[r²SCAN-D4//ωB97X-D3(BJ)] gaseous AsO, name: arsenic monoxide (remark: not checked against measurements): vertical ionization potential = 8.55 eV, adiabatic ionization potential = 8.51 eV, vertical electron affinity (VEA) = 1.34 eV, adiabatic electron affinity = 1.47 eV, vertical detachment energy of the anion = 1.52 eV
[B2GP-PLYP-D3(BJ)//ωB97X-D3(BJ)] gaseous SnMeI, name: iodo(methyl)tin (remark: not checked against measurements): vertical ionization potential = 8.40 eV, adiabatic ionization potential = 8.22 eV, adiabatic electron affinity = 1.33 eV
[HSE06 on r²SCAN geometries] In-Ga-O in the amorphous phase (In:Ga at. ratio 1:2), O atom (bonded to 2 In and 1 Ga; 2.92 Å from the defect) at interstitial H (charge +1; as a hydroxyl; nearest metals Ga at 2.3 Å, In at 2.5 Å, Ga at 2.7 Å, Ga at 2.8 Å and In at 3.1 Å) (remark: such values missed their lab check; a learned potential made the glass): ¹⁷O quadrupolar coupling constant C_Q = 5.34 MHz
[HSE06-D3(BJ)//r²SCAN+rVV10] amorphous SiO2 with 4.1 OH/nm², reaction O-H* + HfCp2Cl2 → O-Hf(C5H5)2Cl* + HCl (HfCp2Cl2 = dichlorobis(cyclopentadienyl)hafnium) at a full inhibitor layer of acetic acid (bound by AcOH + OH* → C2H3O2* + H2O; 3.4 per nm²), 1.45 nm² cell (remark: not checked against measurements; a spectator ligand has slipped on or left its metal; one patch of a glass that a learned potential made; the slab has a lower form): final-state energy with products adsorbed, relative to reactants at infinite separation = 1.03 eV, reaction energy between isolated reactants and isolated products = 1.41 eV
[r2SCAN] amorphous In-Ga-Zn-O (In:Ga:Zn = 4:2:3), O atom (bonded to 3 In and 1 Zn; 2.78 Å from the defect) at an O vacancy (charge 0; the missing O was bonded to 2 In and 1 Ga; nearest metals Ga at 1.6 Å, In at 1.8 Å, In at 1.9 Å, In at 3.1 Å and Ga at 3.3 Å) (remark: not checked against measurements; a learned potential made the glass; with the core hole its sign may differ): O 1s binding energy shift without final-state effects, relative to the O average in the defect-free film = 0.31 eV, initial-state O 1s core-level shift (CLS) from the same atom's binding energy in the pristine structure = 0.08 eV
[r²SCAN+rVV10] single Ni adatom on Ni(111) under 1.5% biaxial compressive strain (remark: not checked against measurements): adatom migration barrier for hopping in the most favorable direction = 0.096 eV
[PBEsol + Boltzmann transport with a constant mean free path] full-Heusler Ni2HfSn, r2SCAN structure (remark: the same calculation in r2SCAN missed its lab check): initial slope dρ_H/dB of the ordinary Hall resistivity at 295 K (negative if electron-like) = 3.09 ×10⁻¹⁰ m³/C
[ωB97M-V//ωB97X-D3(BJ)] gas-phase dissociative electron attachment e⁻ + SiHEt3 → SiHEt2 + C2H5⁻ (remark: not checked against measurements): E_th (thermochemical, 0 K) = 4.02 eV
[LAK with a full core hole on r²SCAN geometries] amorphous In-Ga-Zn-O (In:Ga:Zn = 1:1:2), O atom (neighbours Ga at 1.86 Å (which has 4 O), Zn at 1.97 Å (4 O), In at 2.04 Å (5 O); 3.13 Å from the defect) at an O vacancy (charge 0; the missing O was bonded to 1 In and 2 Ga; nearest metals Ga at 1.5 Å, Ga at 1.6 Å, In at 2.3 Å, Zn at 3.1 Å and Ga at 3.4 Å) (remark: such values missed their lab check; a learned potential made the glass): defect-induced shift of the same atom's O K-edge onset = -0.65 eV, O K-edge absorption centroid shift relative to the same atom without the defect = 0.07 eV
[rev-vdW-DF2//r²SCAN+rVV10] bare (110) face of tungsten, reaction MoCp2H2 → MoH(C5H5)2* + H* (MoCp2H2 = bis(cyclopentadienyl)dihydridomolybdenum) at a full inhibitor layer of acetylacetone (enol) (bound by Hacac → C5H7O2* + ½ H2; 2.7 per nm²), 1.48 nm² cell (remark: not checked against measurements; other bonds change too; the inhibitors move aside, over an unknown barrier): final-state energy with products adsorbed, relative to reactants at infinite separation = 2.30 eV
[RPBE on rescaled rev-vdW-DF2 geometries] Sb_Co defect 0.7 Å beneath the Si-terminated (111) surface of CoSi2, Sb relaxes off the site (remark: the same calculation in rev-vdW-DF2 missed its lab check on pure metals; the thin clean slab is slightly more stable with its upper planes slid; reference state: metastable, as a structure with a displaced host atom lies lower): solute segregation energy (zero at the corresponding site 3.8 Å deep, negative where this site is more stable) = -2.55 eV
[PBEsol] Pbcn-phase HfO2 with Mg substituting 3.12% of the cations, compensated by O vacancies at 1.56% of O sites, clamped to the polar phase's (001) plane at 0% biaxial strain, in its own lowest orientation, one quasi-random Hf31MgO63 cell (remark: not checked against measurements): energy relative to the polar orthorhombic Pca2_1 film = 86.3 meV per formula unit
[PBEsol] Pt_5 cluster on the clean TaC(100) surface, lowest form found, unreacted with the surface (remark: the same calculation in r2SCAN+rVV10 missed its lab check; a larger cell may hold a lower, longer shape; the program warned about an electronic state): E_bind per atom, free-atom reference (positive = stable) = 6.00 eV
[rev-vdW-DF2] C2 adsorbate on Ru/Si-terminated RuSi(110) in the CsCl structure: nearest surface Si distance from adsorbate C = 1.84 Å, nearest surface Ru distance from adsorbate C = 2.22 Å, d_C–C of the adsorbed species = 1.34 Å
[optB88-vdW//rev-vdW-DF2] the reaction C2H6* → C2H5* + H* on Mo(111) (remark: not checked against measurements): reaction energy with each species adsorbed separately = -0.30 eV
[HSE06 + Boltzmann transport with a constant mean free path] δ-gallium (R-3m), r2SCAN structure (remark: not checked against measurements): relative resistivity change in a transverse magnetic field (orbital effect, averaged over three axes, B times mean free path of 100 T nm) = 11 %, relative resistivity change in a transverse magnetic field (orbital effect, averaged over three axes, B times mean free path of 1000 T nm) = 140 %, longitudinal orbital magnetoresistance Δρ/ρ at Bℓ = 100 T nm, averaged over three axes = 6.1 %, longitudinal orbital magnetoresistance Δρ/ρ at Bℓ = 1000 T nm, averaged over three axes = 58 %